First-principles data

MACE-MPA-0 (machine-learned potential) gives Sr2HgO2Br2 [C2/m] a B_0 of 38 GPa.